Computed values

PBEsol on r2SCAN geometries gives Sc migration by the vacancy mechanism in Ru2Al3 (space group I4/mmm) (on Ru's site, paired with a vacancy of Ru) (remark: not checked against measurements; a structure wasn't relaxed in its final electronic state; an upper bound; activation energies built on it missed their lab check) a migration barrier (within the (001) plane) of 3.08 eV, a upper bound on the migration barrier (in all three dimensions) of 8.58 eV and a top of the highest hop in which the guest moves (above the lowest guest-vacancy pair) of 2.42 eV.
PBEsol on r2SCAN geometries predicts that Ge migration by the vacancy mechanism in RuTi (space group Pm-3m) (on Ti's site, paired with a vacancy of Ti) (remark: not checked against measurements; an upper bound; activation energies built on it missed their lab check) has a migration barrier (in all three dimensions) of 2.72 eV and a top of the highest hop in which the guest moves (above the lowest guest-vacancy pair) of 1.94 eV.
optB86b-vdW on r2SCAN geometries predicts that Ga diffusion via vacancies in hexagonal titanium diboride (TiB2) (space group P6/mmm) (substitutional on the Ti site, paired with V_Ti) (remark: not checked against measurements; an upper bound; activation energies built on it missed their lab check) has a migration barrier (within the (001) plane) of 5.11 eV, a upper bound on the migration barrier (in all three dimensions) of 8.71 eV and a top of the highest hop in which the guest moves (above the lowest guest-vacancy pair) of 0.31 eV.
HSE06 predicts that diffusion of In-site Fe via In vacancies in indium(III) phosphide (InP) (path: the lowest for long-range travel, charge -3) has a migration barrier of 1.62 eV.
PBEsol on r2SCAN geometries gives Ge migration by the vacancy mechanism in HfC (space group Fm-3m) (on Hf's site, paired with a vacancy of Hf) (remark: not checked against measurements; activation energies built on it missed their lab check) a migration barrier (in all three dimensions) of 5.74 eV and a top of the highest hop in which the guest moves (above the lowest guest-vacancy pair) of 2.49 eV.
optB86b-vdW on r2SCAN geometries predicts that migration of the In interstitial in hexagonal vanadium mononitride (VN) (space group P-6m2) (remark: not checked against measurements) has a migration barrier (within the (001) plane) of 1.94 eV, a migration barrier (in all three dimensions) of 2.70 eV and a solution energy at the highest saddle (against bulk In) of 17.41 eV.
RPBE on r2SCAN geometries predicts that Re diffusion via vacancies in hexagonal tantalum disilicide (TaSi2) (space group P6222) (substitutional on the Ta site, paired with V_Ta) (remark: not checked against measurements; an upper bound; activation energies built on it missed their lab check) has a migration barrier (along [001]) of 5.53 eV, a upper bound on the migration barrier (in all three dimensions) of 5.71 eV and a top of the highest hop in which the guest moves (above the lowest guest-vacancy pair) of 5.26 eV.
RPBE on r2SCAN geometries gives migration of the Sn interstitial in cubic trimolybdenum silicide (Mo3Si) (space group Pm-3n) (remark: not checked against measurements) a migration barrier (in all three dimensions) of 3.15 eV, a solution energy at the highest saddle (against bulk Sn) of 10.28 eV, an energy of the true interstitial above the lowest form, where it takes a host atom's site of 1.91 eV and a migration barrier as a true interstitial, never resting on a host atom's site of 1.24 eV.
optB86b-vdW on r2SCAN geometries gives Mn diffusion via vacancies in hexagonal molybdenum monophosphide (MoP) (space group P-6m2) (substitutional on the P site, paired with V_P) (remark: not checked against measurements; an upper bound; activation energies built on it missed their lab check) a migration barrier (within the (001) plane) of 1.81 eV, a upper bound on the migration barrier (in all three dimensions) of 3.51 eV and a top of the highest hop in which the guest moves (above the lowest guest-vacancy pair) of 0.70 eV.
PBEsol on r2SCAN geometries gives Ca migration by the vacancy mechanism in Ni3Si (space group Pm-3m) (on Ni's site, paired with a vacancy of Ni) (remark: not checked against measurements; activation energies built on it missed their lab check) a migration barrier (in all three dimensions) of 2.01 eV and a top of the highest hop in which the guest moves (above the lowest guest-vacancy pair) of 2.01 eV.
PBEsol gives diffusion of Nb-site Pd via Nb vacancies in niobium metal (Nb) (path: the lowest for long-range travel) (remark: an unconfirmed saddle) a migration barrier of 1.12 eV.
PBEsol on r2SCAN geometries predicts that Au diffusion via vacancies in orthorhombic titanium monosilicide (TiSi) (space group Pnma) (substituting for Si, with an Si vacancy partner, cell setting b < c < a) (remark: not checked against measurements; activation energies built on it missed their lab check) has a migration barrier (along [100]) of 3.04 eV, a upper bound on the migration barrier (in all three dimensions) of 3.16 eV and a top of the highest hop in which the guest moves (above the lowest guest-vacancy pair) of 2.58 eV.
PBEsol on r2SCAN geometries gives Pd migration by the vacancy mechanism in ZrSi2 (space group Cmcm) (on Zr's site, paired with a vacancy of Zr, axes c < a < b) (remark: not checked against measurements; activation energies built on it missed their lab check) a migration barrier (along [100]) of 3.64 eV, a upper bound on the migration barrier (within the (010) plane) of 3.97 eV and a top of the highest hop in which the guest moves (above the lowest guest-vacancy pair) of 3.64 eV.
optB86b-vdW on r2SCAN geometries predicts that Ti diffusion via vacancies in cubic niobium(IV) carbide (NbC) (space group Fm-3m) (substitutional on the Nb site, paired with V_Nb) (remark: not checked against measurements; activation energies built on it missed their lab check) has a migration barrier (in all three dimensions) of 5.09 eV and a top of the highest hop in which the guest moves (above the lowest guest-vacancy pair) of 4.46 eV.
r2SCAN predicts that diffusion of the Si vacancy along the Σ9 (221)[1-10] symmetric tilt grain boundary in fluorite CoSi2 (remark: not checked against measurements) has a migration barrier (along [1-10]) of 1.60 eV, a migration barrier (along [11-4]) of 2.05 eV, a migration barrier in the easiest direction minus the bulk's of -0.31 eV and a migration barrier in the easiest direction minus the bulk's, plus the segregation energy of -1.68 eV.
optB86b-vdW on r2SCAN geometries predicts that K migration by the vacancy mechanism in W (space group Im-3m) (on W's site, paired with a vacancy of W) (remark: not checked against measurements) has a migration barrier (in all three dimensions) of 2.25 eV, a top of the highest hop in which the guest moves (above the lowest guest-vacancy pair) of 0.03 eV and a solute-vacancy binding energy (positive if they attract) of 1.05 eV.
r2SCAN predicts that Pd diffusion via vacancies in cubic hafnium mononitride (HfN) (space group Fm-3m) (substitutional on the N site, paired with V_N) (remark: not checked against measurements; activation energies built on it missed their lab check) has a migration barrier (in all three dimensions) of 3.31 eV and a top of the highest hop in which the guest moves (above the lowest guest-vacancy pair) of 2.83 eV.
r2SCAN gives Ag diffusion via vacancies in hexagonal osmium (Os) (space group P63/mmc) (substitutional on the Os site, paired with V_Os) (remark: not checked against measurements) a migration barrier (within the (001) plane) of 3.16 eV, a upper bound on the migration barrier (in all three dimensions) of 3.34 eV, a top of the highest hop in which the guest moves (above the lowest guest-vacancy pair) of 1.54 eV and a solute-vacancy binding energy (positive if they attract) of 0.56 eV.
r2SCAN gives migration of the Pd interstitial in 3C-carborundum (space group F-43m) (path: the lowest for long-range travel, charge +1) (remark: not checked against measurements) a migration barrier of 1.50 eV, a migration volume (positive if pressure raises the barrier) of 0.5 Å³, a slope of the migration barrier with tensile biaxial strain in the (001) plane (minimum over orientations) of -57 meV/%, a slope of the migration barrier with tensile biaxial strain in the (001) plane (maximum over orientations) of 71 meV/%, a slope of the migration barrier with tensile strain under uniaxial stress along [110] (minimum over orientations) of -118 meV/% and a slope of the migration barrier with tensile strain under uniaxial stress along [110] (maximum over orientations) of 84 meV/%.
RPBE gives B interstitial transport along the (011) twin in MnP-structured NiSi (remark: not checked against measurements) a migration barrier (along [100]) of 0.92 eV, a migration barrier (along [01-1]) of 0.52 eV, a migration barrier in the easiest direction minus the bulk's of -0.26 eV and a migration barrier in the easiest direction minus the bulk's, plus the segregation energy of -0.72 eV.
HSE06 predicts that migration of the N interstitial in rutile stannic oxide (space group P42/mnm) (path: the lowest for long-range travel along one line, charge +3) (remark: not checked against measurements) has a migration barrier of 0.68 eV, a migration volume (positive if pressure raises the barrier) of -2.9 Å³, a slope of the migration barrier with tensile biaxial strain in the (001) plane of 37 meV/%, a slope of the migration barrier with tensile strain under uniaxial stress along [100] (minimum over orientations) of -9 meV/% and a slope of the migration barrier with tensile strain under uniaxial stress along [100] (maximum over orientations) of 24 meV/%.
optB86b-vdW on r2SCAN geometries predicts that Fe migration by the vacancy mechanism in ZrC (space group Fm-3m) (on Zr's site, paired with a vacancy of Zr) (remark: not checked against measurements; a lower path may be missing; activation energies built on it missed their lab check) has a migration barrier (in all three dimensions) of 4.22 eV and a top of the highest hop in which the guest moves (above the lowest guest-vacancy pair) of 4.11 eV.
RPBE gives diffusion of the Sc vacancy along the coincidence interface of Al3Sc(111) with N-terminated wurtzite AlN(000-1) (4:13 lattice match, 13.9° rotation, strains of 3.2% and 3.2% in AlN) (remark: the same calculation in r2SCAN missed its lab check; an idealized interface) a migration barrier (along [10-1]) of 2.42 eV, a migration barrier (along [-12-1]) of 2.66 eV, a migration barrier in the easiest direction minus the bulk's of -0.81 eV and a migration barrier in the easiest direction minus the bulk's, plus the segregation energy of -1.50 eV.
HSE06 predicts that migration of the He interstitial in gallium(III) arsenide (GaAs) (path: the lowest for long-range travel, charge 0) has a migration barrier of 0.66 eV.
PBEsol gives diffusion of the pair of substitutional Cl and a vacancy on Si sites along the (114)[1-10] symmetric tilt grain boundary in C11b WSi2 (remark: not checked against measurements) a migration barrier (along [1-10]) of 2.03 eV, a migration barrier (along [22-1]) of 3.86 eV, a migration barrier in the easiest direction minus the bulk's of 0.66 eV and a migration barrier in the easiest direction minus the bulk's, plus the segregation energy of -2.20 eV.
PBEsol predicts that Zn migration by the interstitial mechanism in wurtzite BeO (space group P63mc) (path: the lowest for long-range travel within one plane, charge 0) (remark: not checked against measurements) has a migration barrier of 1.12 eV.
r2SCAN gives Ir diffusion via vacancies in tetragonal Nb4N3 (space group I4/mmm) (substitutional on the Nb site, paired with V_Nb) (remark: not checked against measurements; activation energies built on it missed their lab check) a migration barrier (within the (001) plane) of 3.74 eV, a upper bound on the migration barrier (in all three dimensions) of 4.07 eV and a top of the highest hop in which the guest moves (above the lowest guest-vacancy pair) of 2.30 eV.
RPBE on r2SCAN geometries predicts that Ga diffusion via vacancies in hexagonal vanadium aluminium carbide (V2AlC) (space group P63/mmc) (substitutional on the Al site, paired with V_Al) (remark: not checked against measurements; activation energies built on it missed their lab check) has a migration barrier (within the (001) plane) of 0.73 eV and a top of the highest hop in which the guest moves (above the lowest guest-vacancy pair) of 0.58 eV.
HSE06 gives diffusion of Y-site Ca via Y vacancies in cubic yttrium(III) oxide (path: the lowest for long-range travel, charge -4) (remark: the pair may not be bound; not checked against measurements) a migration barrier of 2.68 eV.
r2SCAN gives Cd migration by the interstitial mechanism in TaN (space group P-6m2) (remark: not checked against measurements; a lower, disordered structure isn't counted) a migration barrier (within the (001) plane) of 2.27 eV, a upper bound on the migration barrier (in all three dimensions) of 3.78 eV and a solution energy at the highest saddle (against bulk Cd) of 17.91 eV.
r2SCAN gives diffusion of the pair of substitutional Ti and a vacancy on Al sites in bulk CsCl-type IrAl (remark: not checked against measurements) a migration barrier of 3.67 eV.
RPBE on r2SCAN geometries gives Sb migration by the vacancy mechanism in TiC (space group Fm-3m) (on C's site, paired with a vacancy of C) (remark: not checked against measurements; activation energies built on it missed their lab check) a migration barrier (in all three dimensions) of 2.67 eV and a top of the highest hop in which the guest moves (above the lowest guest-vacancy pair) of 1.73 eV.